| Formula | experiment | Functional | Formation energy [eV per atom] |
|---|---|---|---|
| α-plumbous fluoride | formation enthalpy -664 kJ/mol (orthorhombic) | DFT (PBE) | -2.3 |